First-principles data

When an ordered monolayer of the thiol C10H5F17S (R-SH → RS* + H*, R = 1H,1H,2H,2H-perfluorodecyl, H* on a surface anion) on bare SnO2(110) in the rutile structure (2.33 × 10¹⁴ molecules/cm², 1 per cell) is calculated with rev-vdW-DF2 (remark: not checked against measurements; sensitive to the slab's thickness), the ΔE_rxn per molecule (vs uncoated surface + gas, negative if favourable) is -2.56 eV and the SAM formation energy per area vs the unfunctionalized surface and gas-phase precursor (favorable when negative) is -6.0 eV/nm².